At the r2SCAN + harmonic transition-state theory level, an ordinary near-interfacial Si-Si bond in atomistic model 3 of SiO2 on a Si(001) substrate (1.6 Å into the Si from interface 1, total charge 0, reaction: Si-Si + H2S → Si-SH + H-Si) (remark: one path at one site in one model; an end point may not be fully relaxed; more than one step, with one saddle converged; the products have a lower arrangement; only H's modes are counted, with one too many at the saddle; no tunnelling; not checked against measurements) shows a ratio of reverse rate constants for H and D, kr(H)/kr(D), at 125 °C of 1.1 and a ratio of reverse rate constants for H and D, kr(H)/kr(D), at 400 °C of 1.0.

According to r2SCAN + harmonic transition-state theory, oxygen vacancy near the GeO2/Ge(001) interface (1.9 Å into the amorphous GeO2 from interface 1, total charge +1, reaction: Ge-H-Ge → Ge-Ge + H on a nearby anion) (remark: one path at one site in one model; the products have a lower arrangement; only H's modes are counted; no tunnelling; not checked against measurements) has a ratio of reverse rate constants for H and D, kr(H)/kr(D), at 125 °C of 4.8 and a ratio of reverse rate constants for H and D, kr(H)/kr(D), at 400 °C of 2.6.

According to r2SCAN + harmonic transition-state theory, near-interface trivalent germanium (two Ge back bonds, one O back bond), Al2O3 on Ge(001) (0.3 Å into the Ge from interface 2, the lower (001) face of Ge against Al2O3, total charge 0, reaction: Ge-H → bare Ge + H on a nearby anion) (remark: one path at one site in one model; the products have a lower arrangement; only H's modes are counted; no tunnelling; not checked against measurements) has a ratio of reverse rate constants for H and D, kr(H)/kr(D), at 125 °C of 3.6 and a ratio of reverse rate constants for H and D, kr(H)/kr(D), at 400 °C of 2.3.

According to r2SCAN + harmonic transition-state theory, oxygen vacancy near the interface of (0001)-oriented Al0.25Ga0.75N with Al2O3 (1.7 Å into the amorphous Al2O3 from interface 2, the N face, (000-1), of Al0.25Ga0.75N against Al2O3, total charge +1, reaction: H in the O vacancy → the vacancy + H on a nearby anion) (remark: one path at one site in one model; a higher saddle may be missing; the products have a lower arrangement; only H's modes are counted, with one too many at the saddle; no tunnelling; not checked against measurements) has a ratio of reverse rate constants for H and D, kr(H)/kr(D), at 125 °C of 1.1 and a ratio of reverse rate constants for H and D, kr(H)/kr(D), at 400 °C of 1.0.

According to r2SCAN + harmonic transition-state theory, near-interface trivalent silicon (two Si back bonds, one O back bond), HfSiO4 on Si(001) (0.7 Å into the Si from interface 1, the upper (001) face of Si against HfSiO4, total charge +1, reaction: Si-H + H on an anion → bare Si + H2) (remark: one path at one site in one model; only H's modes are counted, with one too many at the saddle; no tunnelling; the same calculation in HSE06 missed its lab check) has a ratio of reverse rate constants for H and D, kr(H)/kr(D), at 125 °C of 1.0 and a ratio of reverse rate constants for H and D, kr(H)/kr(D), at 400 °C of 1.1.

At the r2SCAN + harmonic transition-state theory level, a silicon dangling bond with O_2Ge back-bonds near the interface of a SiO2 layer on Ge(001) (1.1 Å into the amorphous SiO2 from interface 2, total charge 0, reaction: Si• + H2 → Si-H + H) (remark: one path at one site in one model; the bonds that change differ from those named; the released atom ends up bonded, not free; an end point may not be fully relaxed; only H's modes are counted; no tunnelling; the same calculation in HSE06 missed its lab check) shows a ratio of reverse rate constants for H and D, kr(H)/kr(D), at 125 °C of 5.4 and a ratio of reverse rate constants for H and D, kr(H)/kr(D), at 400 °C of 2.6.

According to r2SCAN+rVV10 + harmonic transition-state theory, an O vacancy in the near-interface region of amorphous HfO2 on a single MoS2 layer (1.6 Å into the amorphous HfO2 from interface 2, total charge 0, reaction: the O vacancy + H2 → 2 H on its cations) (remark: one path at one site in one model; a lower spin state wasn't relaxed; only H's modes are counted; no tunnelling; not checked against measurements) has a ratio of reverse rate constants for H and D, kr(H)/kr(D), at 125 °C of 1.9 and a ratio of reverse rate constants for H and D, kr(H)/kr(D), at 400 °C of 1.6.